According to GGA-PBEsol, the (110) surface plane of AlCoCuTi [P4mm] (7.9-Å-thick slab) has a mean distance to the nearest neighbour of 2.427 Å, a distance between the film's outermost nuclei of 6.276 Å and a shortest distance between two atoms of 2.316 Å.
At the r²SCAN level, the (11-20) surface of MgCdSe2 [R3m] (4.3 Å film) shows a mean distance to the nearest neighbour of 2.519 Å, a distance between the film's outermost nuclei of 2.613 Å and a shortest distance between two atoms of 2.493 Å.
At the r²SCAN level, the (010) surface plane of Al3CoTaTi [Amm2] (7.3-Å-thick slab) shows a mean distance to the nearest neighbour of 2.541 Å, a distance between the film's outermost nuclei of 5.956 Å and a shortest distance between two atoms of 2.367 Å.
According to GGA-PBEsol, the (010) surface of rammelsbergite (NiAs2) [Pnnm] (8.6 Å film) has a mean distance to the nearest neighbour of 2.303 Å, a distance between the film's outermost nuclei of 7.268 Å and a shortest distance between two atoms of 2.265 Å.
According to GGA-PBE, the (010) surface plane of ordered WGe0.5Si1.5 [Amm2] (9.2-Å-thick slab) has a mean distance to the nearest neighbour of 2.541 Å, a distance between the film's outermost nuclei of 7.519 Å and a shortest distance between two atoms of 2.495 Å.
At the GGA-PBEsol level, the (11-20) surface plane of C2NbTi [R-3m] (4.6-Å-thick slab) shows a mean distance to the nearest neighbour of 2.130 Å, a distance between the film's outermost nuclei of 3.097 Å and a shortest distance between two atoms of 2.069 Å.
At the GGA-PBEsol level, the (100) surface plane of Ag2S [Cmcm] (7.0-Å-thick slab) shows a mean distance to the nearest neighbour of 2.404 Å, a distance between the film's outermost nuclei of 6.109 Å and a shortest distance between two atoms of 2.346 Å.
At the LDA level, the (110) surface of MnZnS2 [P4/mmm] (9.8 Å film) shows a mean distance to the nearest neighbour of 2.397 Å, a distance between the film's outermost nuclei of 7.625 Å and a shortest distance between two atoms of 2.382 Å.
At the GGA-PBE level, the (100) surface plane of CoSiTi [Pnma] (12.2-Å-thick slab) shows a mean distance to the nearest neighbour of 2.351 Å, a distance between the film's outermost nuclei of 12.06 Å and a shortest distance between two atoms of 2.188 Å.
At the GGA-PBEsol level, the (001) surface of RuNiSi2 [P21] (9.1 Å film) shows a mean distance to the nearest neighbour of 2.357 Å, a distance between the film's outermost nuclei of 7.551 Å and a shortest distance between two atoms of 2.336 Å.
According to GGA-PBE, the (100) surface plane of AlO3Sc [C2/m] (10.6-Å-thick slab) has a mean distance to the nearest neighbour of 1.901 Å, a distance between the film's outermost nuclei of 10.51 Å and a shortest distance between two atoms of 1.820 Å.
At the GGA-PBEsol level, a (10-10) film of ZrN (about 11 Å thick, with C for the outermost N) shows a mean distance to the nearest neighbour of 2.250 Å, a height between the outermost atoms of 9.651 Å and a distance from a replaced site to the nearest atom of the rest of the film of 2.200 Å.
At the GGA-PBEsol level, the (100) surface plane of orthorhombic GeNi (8.0-Å-thick slab) shows a mean distance to the nearest neighbour of 2.349 Å, a distance between the film's outermost nuclei of 7.210 Å and a shortest distance between two atoms of 2.310 Å.
At the GGA-PBEsol level, a slab cut parallel to the (001) plane of CuZr2 (ca. 11 Å thick, outermost zirconium exchanged for titanium) shows a mean distance to the nearest neighbour of 2.690 Å, a height between the outermost atoms of 8.338 Å and a distance from a replaced site to the nearest atom of the rest of the film of 2.592 Å.
According to LDA, the (100) surface plane of Si2TaTi [Cmmm] (10.5-Å-thick slab) has a mean distance to the nearest neighbour of 2.542 Å, a distance between the film's outermost nuclei of 8.886 Å and a shortest distance between two atoms of 2.498 Å.
At the GGA-PBEsol level, the (001) surface plane of Pb [Fm-3m] (7.4-Å-thick slab) shows a mean distance to the nearest neighbour of 3.453 Å, a distance between the film's outermost nuclei of 4.833 Å and a shortest distance between two atoms of 3.453 Å.